{"compound": "beta-silicon nitride", "system": "Al–H defect pair (Al_Si–H_i), charge -1, spin 1/2, about Cs symmetry, nucleus: N with 2 Si at 1.70 Å and 1 Al at 1.84 Å, 2.37 Å from the atom with the most spin", "method": "r2SCAN on HSE06 geometries", "remark": "this charge is never the stable one; the sign means little, as η is near 1", "quadrupolar coupling constant CQ for nitrogen-14 [MHz]": -1.48}